r²SCAN ΔSCF run on a-InGaZnO4 model prepared by cooling at 270 K/ps, O atom (neighbours Zn at 1.91 Å (which has 4 O), Ga at 1.97 Å (5 O), In at 2.10 Å (5 O); 3.74 Å from the defect) at an O vacancy holding one H (charge -1; as H on metal; the missing O was bonded to 2 In and 2 Ga; nearest metals Ga at 2.1 Å, In at 2.4 Å, Ga at 2.4 Å, In at 2.8 Å and In at 3.2 Å) (remark: not checked against measurements; a learned potential made the glass; it may ionize in a larger cell; metals trap two of the electrons, and in HSE06 such forms are almost never as stable as charge +1; includes a lasting rearrangement of the glass; without the cell's charged background, about 0.2 eV higher per unit of positive charge) finished: core-level O 1s binding-energy shift (relative to its element's mean in the defect-free film) = -0.58 eV